{"formula": "wurtzite GaN", "sg": "P63mc", "case": "Na on Ga's site, charge -1, spin 1/2, about Cs symmetry, nucleus: Na with 4 N at 2.19 to 2.26 Å, part of the defect, 2.26 Å from the atom with the most spin", "xc": "HSE", "remark": "the isotropic part lacks core polarization", "isotropic ²³Na hyperfine coupling a [MHz]": -7.92, "axial ²³Na hyperfine coupling b (A∥ = a + 2b) [MHz]": 10.7}
{"formula": "monoclinic hafnium dioxide", "case": "Na_Hf, charge -2, spin 1/2, about C1 symmetry, nucleus: Na with 7 O at 2.20 to 2.45 Å, part of the defect, 2.36 Å from the atom with the most spin", "xc": "PBEsol on HSE06 geometries", "remark": "this charge is never the stable one; the isotropic part lacks core polarization", "isotropic ²³Na hyperfine coupling a [MHz]": 1.25, "axial ²³Na hyperfine coupling b (A∥ = a + 2b) [MHz]": 2.84}